{"formula": "substrate-free ZrO2 film 8 cation layers thick, cut parallel to the (010) plane of the antipolar Pbca crystal", "case": "bare slab, Miller indices for a 10.1 × 5.3 × 5.1 Å cell", "xc": "r2SCAN+rVV10", "remark": "the same calculation in HSE06 missed its lab check; the k-mesh can miss a band edge", "ionisation energy (from the bulk band edge, mean of both faces) [eV]": 8.93}
{"formula": "a free-standing (100) film of 8 cation layers cut from tetragonal (P42/nmc) HfO2", "case": "indexed on a 3.6 × 3.6 × 5.2 Å cell, with 3 H2O taken up on each face per 37 Å² cell", "xc": "one-shot HSE06 on r2SCAN+rVV10 orbitals and geometries", "remark": "this method missed its lab check; it may have no barrier to the lower form; some molecules are loosely bound and turn easily; sensitive to the arrangement of H; only metastable; the k-mesh can miss a band edge", "ionisation energy (from the bulk band edge, mean of both faces) [eV]": 7.26}